Te substituting for As (site 1 of 2) in La5As4Sb in Immm (1 in 12) was studied in PET-OMat-S (machine-learned potential), where its substitution energy equals -0.74 eV.